{"formula": "(010) wurtzite-stannite Ag2HgSnS4 surface", "xc": "r²SCAN+rVV10", "surface energy [J/m2]": 0.3}
{"formula": "La2Zn3Cl12", "sg": "C2/c", "case": "(010) surface, another cut", "xc": "r²SCAN+rVV10", "surface energy [J/m2]": 0.3}
{"formula": "(131) Sr2CaMg4Be2N6 surface", "sg": "Cm", "xc": "r²SCAN", "remark": "may be polar", "surface energy [J/m2]": 0.9}
{"formula": "Ba2VI6", "sg": "P21/c", "case": "(100) surface", "xc": "r²SCAN+U+rVV10", "surface energy [J/m2]": 0.3}
{"formula": "Y2GeSi", "sg": "P21/m", "case": "(10-1) surface", "xc": "r²SCAN", "surface energy [J/m2]": 1.1}
{"formula": "(013) Ta2NiOs2Rh surface", "sg": "Pmma", "case": "NSP calculation", "xc": "GGA-PBEsol", "surface energy [J/m2]": 2.9}
{"formula": "Sr3Ru4O12", "sg": "I4/mmm", "case": "(101) surface", "xc": "r²SCAN", "surface energy [J/m2]": 1.2}
{"formula": "InGa3S6", "sg": "Pc", "case": "(010) surface", "xc": "r²SCAN+rVV10", "surface energy [J/m2]": 0.8}
{"formula": "(100) Cs2Y2Ti3O10 surface", "sg": "C2/c", "xc": "r²SCAN+U+rVV10", "surface energy [J/m2]": 0.2}
{"formula": "(100) TaW2Co2NiB3 surface", "sg": "P21/c", "case": "NSP calculation", "xc": "LDA", "surface energy [J/m2]": 3.6}
{"formula": "(110) pyrochlore Mn2Sc2O7 surface", "xc": "r²SCAN", "remark": "may be polar", "surface energy [J/m2]": 1.7}
{"formula": "Ru2Pt", "sg": "R-3m", "case": "(0001) surface", "xc": "r²SCAN", "surface energy [J/m2]": 1.3}
{"formula": "(31-1) Sc2Hf3Pt3Cu2Sn5 surface", "sg": "C2", "xc": "r²SCAN", "surface energy [J/m2]": 1.6}
{"formula": "(10-12) BaMnO2 surface", "sg": "P3121", "xc": "r²SCAN", "surface energy [J/m2]": 1.0}
{"formula": "(431) TlCuZn12S14 surface", "sg": "P1", "xc": "r²SCAN", "surface energy [J/m2]": 0.5}
{"formula": "(10-14) CaFeO2 surface", "sg": "R-3m", "xc": "r²SCAN", "surface energy [J/m2]": 0.8}
{"formula": "BeGeO3", "sg": "R-3c", "case": "(10-14) surface", "xc": "r²SCAN", "surface energy [J/m2]": 1.2}
{"formula": "(01-12) AuHf2(PO4)3 surface", "sg": "R-3c", "xc": "r²SCAN", "surface energy [J/m2]": 0.7}
{"formula": "(101) Cs2AgYBr4Cl2 surface", "sg": "I4/mmm", "xc": "r²SCAN+rVV10", "surface energy [J/m2]": 0.3}
{"formula": "B2 TiRu", "sg": "Pm-3m", "case": "(310) surface", "xc": "r²SCAN", "surface energy [J/m2]": 3.1}
{"formula": "(210) Mn7O8 surface", "sg": "Fm-3m", "xc": "r²SCAN+U", "surface energy [J/m2]": 1.1}
{"formula": "(001) RbHf2S4 surface", "sg": "P21/m", "xc": "r²SCAN", "surface energy [J/m2]": 0.3}
{"formula": "(120) MgBeTe2 surface", "sg": "Pna21", "xc": "r²SCAN", "surface energy [J/m2]": 0.3}
{"formula": "(001) Mo2NiRu surface", "sg": "I4/mmm", "case": "NSP calculation", "xc": "r²SCAN", "surface energy [J/m2]": 3.0}
{"formula": "(001) KNi10Ge5 surface", "sg": "P4/mmm", "case": "NSP calculation", "xc": "RPBE", "surface energy [J/m2]": 0.2}
{"formula": "(01-11) Ca2SnTe3 surface", "sg": "P-3m1", "xc": "r²SCAN+rVV10", "surface energy [J/m2]": 0.5}
{"formula": "(210) Nb3Al2C surface", "sg": "P4132", "xc": "r²SCAN", "surface energy [J/m2]": 2.6}
{"formula": "(103) ZrFeCo surface", "sg": "Imma", "xc": "r²SCAN", "surface energy [J/m2]": 2.3}
{"formula": "(111) L12 lanthanum tristannide surface", "xc": "r²SCAN", "surface energy [J/m2]": 0.5}
{"formula": "(100) Se8S surface", "sg": "C2", "xc": "r²SCAN+rVV10", "surface energy [J/m2]": 0.2}
{"formula": "(210) RaCaTi2O6 surface", "sg": "Pm-3m", "xc": "r²SCAN+rVV10", "surface energy [J/m2]": 1.3}
{"formula": "(10-10) AgAu6Sc7O14 surface", "sg": "P63/m", "xc": "r²SCAN", "surface energy [J/m2]": 1.1}